With DFT (r2SCAN), we obtain for interstitial S in HfO2 (Pca21) (in the lowest form on its migration path) (remark: a rival form or path lies close; not checked against measurements) a relaxation volume of the defect with charge +2, electron chemical potential at the VBM of 14.4 Å^3 and a relaxation volume in charge state +2 with the Fermi level at the conduction band minimum of 17.9 Å^3.
With dielectric-dependent range-separated hybrid r2SCAN, we obtain for intralayer interstitial H in free-standing monolayer WSe2 (2H phase) (remark: such values missed their lab check) a (+1/0) level relative to the valence band maximum of 1.55 eV, a (+1/0) level's depth below the conduction band minimum of 1.03 eV, a position of the +1/0 defect transition level relative to E_vac of -4.22 eV, a (0/-1) level relative to the valence band maximum of 2.43 eV, a (0/-1) level's depth below the conduction band minimum of 0.15 eV and a position of the 0/-1 defect transition level relative to E_vac of -3.34 eV.
Calculations on tetrakis(tert-butoxo)hafnium adsorbed on a full inhibitor layer of acetylacetone (enol) (bound by Hacac → C5H7O2* + ½ H2; 2.5 per nm²) on clean Ru(0001) surface (cell footprint 1.57 nm²) with transition-state theory on rev-vdW-DF2//r2SCAN+rVV10 (remark: not checked against measurements; with estimated vibrations) yield a kB T² d ln k_des/dT for molecular desorption at 250 °C of 0.88 eV, a decadic logarithm of the molecular desorption rate constant in s⁻¹ at 150 °C of 10.4 and a decadic logarithm of the molecular desorption rate constant in s⁻¹ at 250 °C of 12.4.
Calculations on an O atom (bonded to 2 In, 1 Ga and 1 Zn; to 1 In, 1 Ga and 2 Zn without the defect; 3.08 Å from the defect) at an O vacancy (charge +2; the missing O was bonded to 2 In and 1 Ga; nearest metals In at 2.2 Å, In at 2.5 Å, Ga at 3.0 Å, Ga at 3.1 Å and In at 3.3 Å) in In-Ga-Zn oxide (amorphous, 3:1:2 metal atomic ratio) with LAK on r2SCAN geometries (remark: such values missed their lab check; a learned potential made the glass; includes a lasting rearrangement of the glass) yield a ¹⁷O C_Q of -1.66 MHz.
Calculations on an In atom (with a share of the trapped electrons; neighbours O at 2.11, 2.13 and 2.41 Å; nearest metal Zn at 2.61 Å; 4.38 Å from the defect) at interstitial H (charge -1; as a hydroxyl; nearest metals Zn at 2.5 Å, Zn at 2.5 Å, Zn at 2.7 Å, Zn at 3.2 Å and Zn at 3.6 Å) in reduced-density amorphous InGaZnO4 (ρ = 5.53 g cm⁻³) with DFT (r2SCAN) (remark: such values missed their lab check, which had only other elements; a learned potential made the glass; it may ionize in a larger cell; metals trap two of the electrons, and in HSE06 such forms are almost never as stable as charge +1; includes a lasting rearrangement of the glass; the sign means little, as η is near 1) yield a C_Q(¹¹⁵In) of 409 MHz and a ηQ of 0.97.
With ωB97X-D3(BJ), we obtain for gaseous BiH2⁻ (singlet, anion of: bismuth dihydride) a distance from the bismuth centre to a ligand hydrogen atom of 1.802 angstrom and a H-Bi-H bond angle of 90 °.
With r2SCAN+rVV10, we obtain for the reaction P=O + H2O → P(OH)-OH of one molecule with one P=O bond in B- and P-doped silica glass with B:P:Si = 3:2:14 (simulated as Si28B6P4O75) (at one 1.46 Å bond chosen for a low-energy saddle point, where the P under attack has 4 O neighbours and the O of the double bond has 1 P) (remark: the glass is a bond-switching model; other bonds change too; a higher saddle may lie on the way) a zero-point energy (ZPE) contribution to the transition state energy, referenced to the isolated molecule and the empty glass of 0.03 eV.
With rev-vdW-DF2, we obtain for the surface reaction MoO2Br2* + SiI3* ⟶ MoO2Br* + SiBrI3* on the Si-terminated tetragonal MoSi2(112) slab (remark: this method missed its lab check; further bonds break past the saddle; the top lies below the separated reactants or products) an Ea relative to separately adsorbed reactants of 0.47 eV.
With HSE06 on r2SCAN geometries, we obtain for 3C-SiC (F-43m) with Ga on 6.25% of the C sites (3.0×10²¹ cm⁻³) (periodic array of neutral dopants, at the undoped r2SCAN lattice, no spin-orbit coupling) (remark: not checked against measurements) a theoretical energy gap of the pure host crystal of 2.223 eV.
Calculations on antipolar orthorhombic (Pbca) ZrO2 doped with 3.12 cat.% Mg, charge-compensated by oxygen vacancies on 1.56% of the O sites (in-plane cell vectors of the polar phase's (111) plane scaled by +2% biaxial strain, own orientation of lowest energy, one special quasi-random Zr31MgO63 cell) with r2SCAN+rVV10 (remark: not checked against measurements) yield an energy referenced to the polar Pca21 film of 2.9 meV per formula unit.
Calculations on the reaction Rh(acac)(CO)2* + O* → Rh(CO)2* + CH3C(O)2CHC(CH3)O* on Rh(111) (acac: acetylacetonate) with rev-vdW-DF2 (remark: this method puts whole depositions too far uphill) yield a reaction energy at infinite separation of the adsorbed species of 1.10 eV.
Calculations on V_N at the a-type TED in aluminium nitride (P63mc) (Burgers vector 1/3⟨11-20⟩, line along [0001], glide plane (1-100), core structure: 4 ring, one defect per 10.0 Å of line) with HSE06 on r2SCAN geometries (remark: not checked against measurements) yield a Fermi level above the bulk VBM at which the defect in the bulk changes between charge states +3 and +2 of 0.79 eV, a Fermi level above the bulk VBM at which the defect in the bulk changes between charge states +2 and +1 of 0.89 eV, a Fermi level above the bulk VBM at which the defect in the bulk changes between charge states +1 and 0 of 4.23 eV, a Fermi level above the bulk VBM at which the defect in the bulk changes between charge states 0 and -1 of 4.75 eV and a Fermi level above the bulk VBM at which the defect in the bulk changes between charge states -1 and -2 of 5.45 eV.
With HSE06-D3(BJ)//r2SCAN+rVV10, we obtain for the reaction CH(CH3)2* → H* + C3H6(g) (β-hydride elimination; the group's β H atom goes to a surface Ge atom that is two bonds from its site) at the two atoms of one dimer (Ge-CH(CH3)2 and Ge-H) on otherwise clean Si(001)-2×1, with its top layer of Ge (calculated in a cell of 2.36 square nanometers) (remark: its k-points omit Γ, so the gap may be too wide) a theoretical HOMO–LUMO gap of the thin slab before reaction (including surface states) of 1.29 eV, a highest occupied orbital energy E_HOMO of the unreacted slab (vacuum level at zero) of -5.34 eV, an E_LUMO of the slab vs. vacuum (before the step) of -4.05 eV and a theoretical transition-state bandgap of the thin slab with surface states included of 1.17 eV.
Calculations on Sn on As's site in monoclinic As2Se3 (P21/c) (on the 4e site with 3 Se neighbours at a mean 2.42 Å) with r2SCAN+rVV10 with HSE06 band edges (remark: a charge may not be stable; this method missed its lab check on levels) yield a ZPL (e⁻ capture at q = 0) of 1.18 eV, a Franck-Condon shift dFC for capture of an electron by a center of charge 0 of 0.39 eV, a mean phonon energy ħω for electron capture at q = 0 of 17 meV, a lower bound on the electron–phonon coupling strength (Huang–Rhys S) for electron capture at defect charge 0 of 23.2, a configuration-coordinate crossing-point barrier for electron capture by the 0 charge state of 0.41 eV and a photoluminescence linewidth at 300 K for recombination of a conduction-band electron with the defect in charge state 0 of 0.34 eV.
With rev-vdW-DF2, we obtain for an ordered monolayer of the phosphonic acid C11H25O3P (R-PO(OH)2 → RPO3H* + ½ H2, R = undecyl) on bare Cu(111) surface (remark: not checked against measurements; a small difference, which magnifies errors) a reaction energy ΔEr per molecule inserted into the monolayer (from 3.64 to 4.55 molecules/nm², negative if downhill) of -2.2 eV and a reaction energy ΔEr per molecule inserted into the monolayer (from 4.55 to 5.21 molecules/nm², negative if downhill) of -2.1 eV.
With DFT (r2SCAN), we obtain for trisilicon tetranitride (P63/m) (isostructural with β-Si3N4, [10-11] tensile strain under uniaxial stress conditions) a true stress at 26.2% tensile strain of 62.6 GPa and a true stress at 27.5% tensile strain of 57.9 GPa.
With DFT-PBEsol, we obtain for In9La11Ni4 (Cmmm) (r2SCAN-optimized geometry with lattice parameters c < a < b) an a-axis ρ₀λ figure of merit in the constant-mean-free-path approximation of 63.5 ×10⁻¹⁶ Ω m², a ρ₀λ product along b (constant mean free path approximation) of 45.5 ×10⁻¹⁶ Ω m², a (ρ₀λ)_c, constant mean free path of 16.8 ×10⁻¹⁶ Ω m² and a ratio λ/⟨σ⟩ of mean free path to direction-averaged conductivity (constant λ) of 30.8 ×10⁻¹⁶ Ω m².
Calculations on the reaction [C5H7O2]* + Ru(tmm)(CO)3 → [C5H7O2]Ru(tmm)(CO)2* + CO (Ru(tmm)(CO)3 = tricarbonyl(trimethylenemethane)ruthenium) at a full inhibitor layer of acetylacetone (enol) (bound by Hacac → C5H7O2* + ½ H2; 3.3 per nm²), less one molecule per cell, on bare Mo(110) (1.54 nm² cell) with r2SCAN+rVV10 (remark: not checked against measurements) yield a reaction energy with the products still adsorbed, referenced to the separated reactants of -0.39 eV and a reaction energy between isolated reactants and isolated products of -0.25 eV.
With harmonic transition-state theory on optB88-vdW//rev-vdW-DF2, we obtain for the reaction Co(tmeda)(C2H4)Cl* → Co(tmeda)Cl* + C2H4* on Al/Co-terminated CoAl(110) (tmeda: tetramethylethylenediamine) (remark: the same calculation in rev-vdW-DF2 missed its lab check on barriers) a log10 of the reverse rate coefficient in s⁻¹ per surface site at 300 °C, for unit coverages of the reacting species of 3.7.
Calculations on Li incorporated on the Sn sublattice (Li_Sn) in rutile tin(IV) oxide (P42/mnm) with DFT (r2SCAN) yield a shortest Li–O separation, defect charge -1 of 2.05 angstrom, a Δr(Li) from the lattice site, q = -1 of 0.01 angstrom, a shortest Li–O separation, defect charge -2 of 2.05 angstrom, a Δr(Li) from the lattice site, q = -2 of 0.01 angstrom, a shortest Li–O separation, defect charge -3 of 2.07 angstrom and a Δr(Li) from the lattice site, q = -3 of 0.02 angstrom.
Calculations on the gas-phase ligand exchange MoOCl4 + Si2H6 → MoH(O)Cl3 + SiH3SiH2Cl with transition-state theory with Eckart tunneling on CCSD(T)//ωB97X-D3(BJ) (remark: not checked against measurements; part of the path wasn't followed, so the barrier may be higher; its basis overbinds saddles with such heavy atoms, so the barrier is probably too low) yield a log₁₀ of the rate coefficient in cm³ molecule⁻¹ s⁻¹ at 100 °C in the high-pressure limit of -24.3, a log₁₀ of the rate coefficient in cm³ molecule⁻¹ s⁻¹ at 200 °C in the high-pressure limit of -22.2, a log₁₀ of the rate coefficient in cm³ molecule⁻¹ s⁻¹ at 300 °C in the high-pressure limit of -20.8 and a log₁₀ of the rate coefficient in cm³ molecule⁻¹ s⁻¹ at 400 °C in the high-pressure limit of -19.8.
Calculations on an inhibitor layer of bis(dimethylamino)dimethylsilane (bound by SiMe2(NMe2)2 → SiC4H12N* + C2H6N*) on bare TiN(100) (1.78 nm² cell) with r2SCAN+rVV10 (remark: this method missed its lab check on layers' densities and losses) yield a saturation density of molecules, until sites are exhausted or further molecules bind over 0.5 eV more weakly than the first of 1.1 molecules per nm².
With DD-PBE0, we obtain for nitrogen incorporated in place of oxygen in an amorphous oxide of In, Ga and Zn in the atomic ratio 2:1:1 (on O site, pre-defect bond distances 1.97 Å to Zn and 2.16/2.18/2.26 Å to In) (remark: a learned potential made the glass; not checked against measurements, and a related check on crystals missed; one site in one model) an O vacancy filling energy relative to ½N2 (q = 0 empty, q = -1 filled, EF at the CBM, negative if exothermic) of 0.10 eV and an O vacancy filling energy relative to ½N2 (q = +2 empty, q = -1 filled, EF at the CBM, negative if exothermic) of -0.32 eV.
With r2SCAN+rVV10, we obtain for tetragonal (P42/nmc) HfO2 with N on 3.12% of the anion sites and F on 3.12% of the anion sites (relaxed lattice, Hf32O60N2F2 simulation cell) (remark: not checked against measurements; the tetragonal cell is distorted, and is tetragonal only on average) a B_VRH of 205 GPa and a polycrystalline shear modulus in the Hill approximation of 81 GPa.